amorphous In-Ga oxide (In:Ga = 1:5), In atom (bonded to 6 O; 3.95 Å from the defect) at an O vacancy (charge +2; the missing O was bonded to 3 Ga; nearest metals Ga at 1.6 Å, Ga at 2.0 Å, Ga at 2.1 Å, In at 2.9 Å and Ga at 3.6 Å) / LAK on r2SCAN geometries (remark: such values missed their lab check, which had only other elements; a learned potential made the glass) / ¹¹⁵In nuclear quadrupole coupling constant (C_Q): 206 MHz
amorphous In-Zn oxide (In:Zn = 5:1), In atom (bonded to 6 O at 2.12 to 2.23 Å), defect-free, quenched sample 7 / r2SCAN meta-GGA (remark: such values missed their lab check, which had only other elements; a learned potential made the glass) / ¹¹⁵In nuclear quadrupole coupling constant (C_Q): 157 MHz / electric field gradient asymmetry parameter: 0.83
amorphous InZnO_x (In/Zn = 2/1), In atom (bonded to 5 O; 2.49 Å from the defect) at an O vacancy holding one H (charge -1; as H on metal; the missing O was bonded to 2 In and 2 Zn; nearest metals Zn at 2.1 Å, Zn at 2.2 Å, In at 2.5 Å, In at 2.5 Å and In at 3.2 Å) / HSE06 on r2SCAN geometries (remark: such values missed their lab check, which had only other elements; a learned potential made the glass; the structure isn't a minimum in HSE06; it may ionize in a larger cell; metals trap two of the electrons, and in HSE06 such forms are almost never as stable as charge +1; includes a lasting rearrangement of the glass) / ¹¹⁵In nuclear quadrupole coupling constant (C_Q): 253 MHz
In-Ga-Zn oxide (amorphous, 4:1:1 metal atomic ratio), In atom (bonded to 6 O; 3.89 Å from the defect) at an O vacancy holding one H (charge -1; as H on metal; the missing O was bonded to 4 In; nearest metals In at 1.6 Å, In at 2.0 Å, In at 2.3 Å, In at 2.7 Å and In at 3.8 Å) / r2SCAN meta-GGA (remark: such values missed their lab check, which had only other elements; a learned potential made the glass; it may ionize in a larger cell; metals trap two of the electrons, and in HSE06 such forms are almost never as stable as charge +1) / ¹¹⁵In nuclear quadrupole coupling constant (C_Q): -202 MHz / electric field gradient asymmetry parameter: 0.60
In-Ga-Zn oxide (amorphous, 2:1:2 metal atomic ratio), In atom (bonded to 5 O; 3.13 Å from the defect) at interstitial H (charge -1; as H on metal; nearest metals Ga at 1.6 Å, Ga at 1.9 Å, Zn at 3.1 Å, In at 3.1 Å and Ga at 3.4 Å) / r2SCAN meta-GGA (remark: such values missed their lab check, which had only other elements; a learned potential made the glass; usually not the lowest form at this charge; includes a lasting rearrangement of the glass) / ¹¹⁵In nuclear quadrupole coupling constant (C_Q): 168 MHz / electric field gradient asymmetry parameter: 0.19
In-Ga-Zn oxide (amorphous, 3:2:1 metal atomic ratio), In atom (bonded to 6 O; 3.60 Å from the defect) at an O vacancy holding one H (charge -1; as H on metal; the missing O was bonded to 2 In and 2 Ga; nearest metals Ga at 1.7 Å, Ga at 1.9 Å, In at 2.9 Å, In at 3.4 Å and In at 3.4 Å) / HSE06 on r2SCAN geometries (remark: such values missed their lab check, which had only other elements; a learned potential made the glass; it may ionize in a larger cell; metals trap two of the electrons, and in HSE06 such forms are almost never as stable as charge +1; includes a lasting rearrangement of the glass) / ¹¹⁵In nuclear quadrupole coupling constant (C_Q): -371 MHz
amorphous InZnO_x (In/Zn = 1/1), In atom (bonded to 6 O; 3.66 Å from the defect) at an O vacancy (charge 0; the missing O was bonded to 2 In and 2 Zn; nearest metals In at 1.7 Å, In at 2.0 Å, Zn at 2.1 Å, Zn at 2.5 Å and In at 3.6 Å) / HSE06 on r2SCAN geometries (remark: such values missed their lab check, which had only other elements; a learned potential made the glass) / ¹¹⁵In nuclear quadrupole coupling constant (C_Q): 29 MHz
amorphous InGaO_x (In/Ga = 2/1), In atom (bonded to 6 O; 3.56 Å from the defect) at an O vacancy holding one H (charge -1; as H on metal; the missing O was bonded to 1 In and 2 Ga; nearest metals In at 1.7 Å, Ga at 1.9 Å, Ga at 2.4 Å, In at 3.2 Å and Ga at 3.4 Å) / r2SCAN meta-GGA (remark: such values missed their lab check, which had only other elements; a learned potential made the glass; it may ionize in a larger cell; metals trap two of the electrons, and in HSE06 such forms are almost never as stable as charge +1) / ¹¹⁵In nuclear quadrupole coupling constant (C_Q): 146 MHz / electric field gradient asymmetry parameter: 0.62
amorphous InGaO_x (In/Ga = 3/1), In atom (bonded to 5 O; to 6 O without the defect; 3.83 Å from the defect) at interstitial H (charge +1; as a hydroxyl; nearest metals Ga at 2.2 Å, In at 2.6 Å, In at 3.0 Å, Ga at 3.1 Å and In at 3.2 Å) / HSE06 on r2SCAN geometries (remark: such values missed their lab check, which had only other elements; a learned potential made the glass) / ¹¹⁵In nuclear quadrupole coupling constant (C_Q): 221 MHz
amorphous In-Ga-Zn oxide (In:Ga:Zn = 3:1:2), In atom (bonded to 6 O; to 5 O without the defect; 2.98 Å from the defect) at an O vacancy (charge +2; the missing O was bonded to 2 In and 1 Zn; nearest metals Zn at 2.2 Å, In at 2.3 Å, In at 2.4 Å, Zn at 2.7 Å and In at 3.0 Å) / HSE06 on r2SCAN geometries (remark: such values missed their lab check, which had only other elements; a learned potential made the glass; includes a lasting rearrangement of the glass) / ¹¹⁵In nuclear quadrupole coupling constant (C_Q): 116 MHz
In-Ga-Zn oxide (amorphous, 2:3:1 metal atomic ratio), In atom (bonded to 6 O; 3.33 Å from the defect) at an O vacancy holding one H (charge +1; as H on metal; the missing O was bonded to 1 In, 1 Ga and 2 Zn; nearest metals Zn at 1.9 Å, Zn at 2.0 Å, Ga at 2.1 Å, In at 2.4 Å and In at 3.3 Å) / LAK on r2SCAN geometries (remark: such values missed their lab check, which had only other elements; a learned potential made the glass) / ¹¹⁵In nuclear quadrupole coupling constant (C_Q): 151 MHz
amorphous In-Zn oxide (In:Zn = 1:3), In atom (neighbours O at 2.11, 2.12, 2.13, 2.17 and 2.23 Å; nearest metal In at 3.15 Å; 3.25 Å from the defect) at interstitial H (charge +1; as a hydroxyl; nearest metals Zn at 2.3 Å, Zn at 2.4 Å, In at 2.7 Å, Zn at 2.9 Å and Zn at 3.2 Å) / HSE06 on r2SCAN geometries (remark: such values missed their lab check, which had only other elements; a learned potential made the glass; includes a lasting rearrangement of the glass) / ¹¹⁵In nuclear quadrupole coupling constant (C_Q): 213 MHz / electric field gradient asymmetry parameter: 0.42
amorphous In2O3, In atom (bonded to 5 O; to 6 O without the defect; 2.56 Å from the defect) at an O vacancy holding one H (charge +1; as H on metal; the missing O was bonded to 4 In; nearest metals In at 2.3 Å, In at 2.4 Å, In at 2.5 Å, In at 2.6 Å and In at 3.5 Å) / LAK on r2SCAN geometries (remark: such values missed their lab check, which had only other elements; a learned potential made the glass) / ¹¹⁵In nuclear quadrupole coupling constant (C_Q): -288 MHz
amorphous In-Ga oxide (In:Ga = 1:2), In atom (bonded to 6 O at 2.08 to 2.38 Å), defect-free, quenched sample 8 / HSE06 on r2SCAN geometries (remark: such values missed their lab check, which had only other elements; a learned potential made the glass) / ¹¹⁵In nuclear quadrupole coupling constant (C_Q): 207 MHz
In-Ga-Zn oxide (amorphous, 3:1:1 metal atomic ratio), In atom (bonded to 5 O at 2.06 to 2.18 Å), quenched, defect-free, sample ID 6 / r2SCAN meta-GGA (remark: such values missed their lab check, which had only other elements; a learned potential made the glass) / ¹¹⁵In nuclear quadrupole coupling constant (C_Q): 110 MHz / electric field gradient asymmetry parameter: 0.81
amorphous InZnO_x (In/Zn = 1/2), In atom (bonded to 6 O; 2.59 Å from the defect) at interstitial H (charge -1; as a hydroxyl; nearest metals In at 2.5 Å, In at 2.6 Å, In at 2.8 Å, In at 2.9 Å and In at 3.3 Å) / r2SCAN meta-GGA (remark: such values missed their lab check, which had only other elements; a learned potential made the glass; metals trap two of the electrons, and in HSE06 such forms are almost never as stable as charge +1; includes a lasting rearrangement of the glass; the sign means little, as η is near 1) / ¹¹⁵In nuclear quadrupole coupling constant (C_Q): -157 MHz / electric field gradient asymmetry parameter: 0.93
In-Ga-Zn oxide (amorphous, 10:1:1 metal atomic ratio), In atom (neighbours O at 2.06, 2.09, 2.13, 2.16 and 2.23 Å; nearest metal In at 3.20 Å; 2.72 Å from the defect) at interstitial H (charge +1; as a hydroxyl; nearest metals In at 2.7 Å, In at 2.7 Å, In at 2.7 Å, In at 3.2 Å and In at 3.2 Å) / HSE06 on r2SCAN geometries (remark: such values missed their lab check, which had only other elements; a learned potential made the glass; the structure isn't a minimum in HSE06; the sign means little, as η is near 1) / ¹¹⁵In nuclear quadrupole coupling constant (C_Q): -203 MHz / electric field gradient asymmetry parameter: 0.96
In-Ga-Zn oxide (amorphous, 1:4:1 metal atomic ratio), In atom (bonded to 5 O at 2.07 to 2.14 Å), quenched, defect-free, sample ID 6 / r2SCAN meta-GGA (remark: such values missed their lab check, which had only other elements; a learned potential made the glass) / ¹¹⁵In nuclear quadrupole coupling constant (C_Q): 247 MHz / electric field gradient asymmetry parameter: 0.45
amorphous InGaZnO4, In atom (bonded to 6 O; 3.71 Å from the defect) at an O vacancy with one H 2.3 Å away (charge +1; as H on metal; the missing O was bonded to 1 In, 1 Ga and 2 Zn; the metals nearest to the vacant site are Ga at 2.0 Å, Zn at 2.2 Å, Zn at 2.4 Å, In at 3.0 Å and Ga at 3.1 Å) / HSE06 on r2SCAN geometries (remark: such values missed their lab check, which had only other elements; a learned potential made the glass) / ¹¹⁵In nuclear quadrupole coupling constant (C_Q): -163 MHz
In-Ga-Zn oxide (amorphous, 5:1:3 metal atomic ratio), In atom (neighbours O at 2.07, 2.09, 2.14 and 2.24 Å; H at 1.80 Å; nearest metal Zn at 2.92 Å; 1.8 Å from the defect) at interstitial H (charge -1; as H on metal; nearest metals In at 1.8 Å, In at 1.9 Å, Zn at 2.8 Å, Ga at 2.9 Å and Zn at 3.2 Å) / r2SCAN meta-GGA (remark: such values missed their lab check, which had only other elements; a learned potential made the glass; usually not the lowest form at this charge) / ¹¹⁵In nuclear quadrupole coupling constant (C_Q): -187 MHz / electric field gradient asymmetry parameter: 0.13
amorphous In-Ga-Zn oxide (In:Ga:Zn = 4:2:3), In atom (bonded to 4 O; to 5 O without the defect; 2.52 Å from the defect) at an O vacancy with one H 2.8 Å away (charge -1; as H on metal; the missing O was bonded to 3 In; the metals nearest to the vacant site are In at 1.9 Å, In at 2.0 Å, In at 2.5 Å, In at 3.1 Å and In at 3.2 Å) / LAK on r2SCAN geometries (remark: such values missed their lab check, which had only other elements; a learned potential made the glass; metals trap two of the electrons, and in HSE06 such forms are almost never as stable as charge +1) / ¹¹⁵In nuclear quadrupole coupling constant (C_Q): 250 MHz
In-Ga-Zn oxide (amorphous, 5:1:6 metal atomic ratio), In atom (bonded to 6 O; 3.19 Å from the defect) at an O vacancy holding one H (charge -1; as H on metal; the missing O was bonded to 2 In and 1 Ga; nearest metals Ga at 1.6 Å, In at 1.7 Å, In at 2.4 Å, Zn at 3.3 Å and Zn at 3.7 Å) / HSE06 on r2SCAN geometries (remark: such values missed their lab check, which had only other elements; a learned potential made the glass; it may ionize in a larger cell; metals trap two of the electrons, and in HSE06 such forms are almost never as stable as charge +1) / ¹¹⁵In nuclear quadrupole coupling constant (C_Q): -210 MHz